DFT results

Sr2AlGaGe2 [Pmm2] was studied in SevenNet-l3i5 (machine-learned potential), where its energy relative to the composition-weighted average of SrAlGe and SrGaGe in their P-6m2 forms equals -1.158 meV/atom. Within DFT-PBEsol, Sr4AlGa3Ge4 [P-6m2] (remark: doubtful: the cell and its end members may not have kept one structure) is found to have an energy relative to the composition-weighted average of SrAlGe and SrGaGe in their P-6m2 forms of 0.955 meV/atom.